formula & system & functional & remark & result \\
\hline
amorphous SiO2 with 4.1 OH/nm² & trichloro(cyclopentadienyl)hafnium adsorbed on a full inhibitor layer of acetic acid (bound by AcOH + OH* → C2H3O2* + H2O; 3.4 per nm²), less one molecule per cell,, A = 1.45 nm² per cell & transition-state theory on r2SCAN+rVV10 & not checked against measurements; one patch of a glass that a learned potential made; the slab has a lower form; with estimated vibrations & Arrhenius activation energy Ea,des for desorption of the intact molecule, T = 250 °C 0.90 eV; log10 of the pre-exponential factor for molecular desorption in s⁻¹ at 250 °C 17.8; log10[k_des,mol (s⁻¹)] at 150 °C 7.1; log10[k_des,mol (s⁻¹)] at 250 °C 9.2; log10[k_des,mol (s⁻¹)] at 350 °C 10.6 \\
amorphous Al2O3 with 7.2 OH/nm² & benzoic acid adsorbed, A = 1.11 nm² per cell & transition-state theory on optB88-vdW//r2SCAN+rVV10 & not checked against measurements; includes a surface proton's move; one patch of a glass that a learned potential made; the slab has a lower form & Arrhenius activation energy Ea,des for desorption of the intact molecule, T = 250 °C 1.58 eV; log10[k_des,mol (s⁻¹)] at 150 °C 0.2; log10[k_des,mol (s⁻¹)] at 250 °C 3.8; log10[k_des,mol (s⁻¹)] at 350 °C 6.2; log10[k_des,mol (s⁻¹)] at 450 °C 7.9 \\
clean ruthenium (0001) surface & HfCl4 adsorbed on a full inhibitor layer of diethyl disulfide (bound by Et2S2 → 2 C2H5S*; 2.5 per nm²), A = 1.57 nm² per cell & transition-state theory on optB88-vdW//r2SCAN+rVV10 & not checked against measurements; it binds more strongly between the inhibitors; rates may be too high at low temperature; the inhibitors move aside, over an unknown barrier; with estimated vibrations & Arrhenius activation energy Ea,des for desorption of the intact molecule, T = 250 °C 0.57 eV; log10[k_des,mol (s⁻¹)] at 150 °C 10.7; log10[k_des,mol (s⁻¹)] at 250 °C 12.1; log10[k_des,mol (s⁻¹)] at 350 °C 12.9 \\
clean tungsten (110) surface & MoCl5 adsorbed on a full inhibitor layer of trichloro(propyl)silane (bound by Si(nPr)Cl3 → SiC3H7* + 3 Cl*; 1.3 per nm²), less one molecule per cell,, A = 1.48 nm² per cell & transition-state theory on optB88-vdW//r2SCAN+rVV10 & not checked against measurements; the inhibitors move aside, over an unknown barrier; with estimated vibrations & Arrhenius activation energy Ea,des for desorption of the intact molecule, T = 400 °C 5.99 eV; log10[k_des,mol (s⁻¹)] at 250 °C -39.0; log10[k_des,mol (s⁻¹)] at 400 °C -26.2; log10[k_des,mol (s⁻¹)] at 550 °C -18.0 \\
amorphous Si3N4 with 4.3 NH2 and 4.3 NH per nm² & Mo(CO)6 adsorbed on a full inhibitor layer of benzotriazole (bound by benzotriazole + NH2* → C6H4N3* + NH3; 3.4 per nm²), less one molecule per cell,, 1.16 nm² cell & transition-state theory on rev-vdW-DF2//r2SCAN+rVV10 & not checked against measurements; one patch of a glass that a learned potential made; the slab has a lower form; with estimated vibrations & Arrhenius activation energy Ea,des for desorption of the intact molecule, T = 250 °C 0.42 eV; log10[k_des,mol (s⁻¹)] at 150 °C 11.3; log10[k_des,mol (s⁻¹)] at 250 °C 12.3; log10[k_des,mol (s⁻¹)] at 350 °C 13.0 \\
amorphous WO3 with 4.1 OH/nm² (model of the native oxide on W) & MoO2Cl2 adsorbed on a full inhibitor layer of acetic acid (bound by AcOH + OH* → C2H3O2* + H2O; 3.4 per nm²), less one molecule per cell,, A = 1.46 nm² per cell & transition-state theory on r2SCAN+rVV10 & not checked against measurements; one patch of a glass that a learned potential made; with estimated vibrations & Arrhenius activation energy Ea,des for desorption of the intact molecule, T = 400 °C 0.77 eV; log10 of the pre-exponential factor for molecular desorption in s⁻¹ at 400 °C 17.4; log10[k_des,mol (s⁻¹)] at 250 °C 9.9; log10[k_des,mol (s⁻¹)] at 400 °C 11.6; log10[k_des,mol (s⁻¹)] at 550 °C 12.7 \\
clean molybdenum (110) surface & MoOCl4 adsorbed on a full inhibitor layer of butylphosphonic acid (bound by BuPO3H2 → PC4H10O3* + ½ H2; 5.9 per nm²), less one molecule per cell,, A = 1.54 nm² per cell & transition-state theory on optB88-vdW//r2SCAN+rVV10 & not checked against measurements; each molecule is taken to wait as the bound ion; the adsorbed precursor is ionized, so this holds only at about one per cell; the reference layer relaxed to a lower form; with estimated vibrations & Arrhenius activation energy Ea,des for desorption of the intact molecule, T = 400 °C 2.33 eV; log10[k_des,mol (s⁻¹)] at 250 °C -5.9; log10[k_des,mol (s⁻¹)] at 400 °C -0.8; log10[k_des,mol (s⁻¹)] at 550 °C 2.3 \\
amorphous HfO2 with 6.7 OH/nm² & hexamethyldisilazane adsorbed, A = 1.19 nm² per cell & transition-state theory on HSE06-D3(BJ)//r2SCAN+rVV10 & not checked against measurements; one patch of a glass that a learned potential made & Arrhenius activation energy Ea,des for desorption of the intact molecule, T = 250 °C 1.23 eV; log10[k_des,mol (s⁻¹)] at 150 °C 4.4; log10[k_des,mol (s⁻¹)] at 250 °C 7.2; log10[k_des,mol (s⁻¹)] at 350 °C 9.1; log10[k_des,mol (s⁻¹)] at 450 °C 10.4 \\
bare TiN(100) & MoO2Cl2 adsorbed on a full inhibitor layer of benzenethiol (bound by PhSH → C6H5S* + ½ H2; 2.8 per nm²), less one molecule per cell,, 1.78 nm² cell & transition-state theory on r2SCAN+rVV10 & not checked against measurements; its electronic state is in doubt; with estimated vibrations & Arrhenius activation energy Ea,des for desorption of the intact molecule, T = 400 °C 3.95 eV; log10 of the pre-exponential factor for molecular desorption in s⁻¹ at 400 °C 19.1; log10[k_des,mol (s⁻¹)] at 250 °C -19.0; log10[k_des,mol (s⁻¹)] at 400 °C -10.5; log10[k_des,mol (s⁻¹)] at 550 °C -5.1 \\
amorphous TiO2 with 4.1 OH/nm² & bis(ethylcyclopentadienyl)ruthenium adsorbed on a full inhibitor layer of pyridine (bound by pyridine + H* → C5H6N*; 1.4 per nm²), A = 1.46 nm² per cell & transition-state theory on optB88-vdW//r2SCAN+rVV10 & not checked against measurements; one patch of a glass that a learned potential made; the reference layer relaxed to a lower form; with estimated vibrations & Arrhenius activation energy Ea,des for desorption of the intact molecule, T = 250 °C 1.08 eV; log10[k_des,mol (s⁻¹)] at 150 °C 5.3; log10[k_des,mol (s⁻¹)] at 250 °C 7.8; log10[k_des,mol (s⁻¹)] at 350 °C 9.5 \\